Computed values

With r2SCAN, we obtain for Tc at infinite dilution in monoclinic Ta2Nb3C4 [C2/m] a heat of solution of technetium on the tantalum sublattice of 0.83 eV, an enthalpy of solution of Tc substituting for Ta at the solubility limit of 1.32 eV and a volume change per Tc atom substituting for Ta of -2.1 Å³.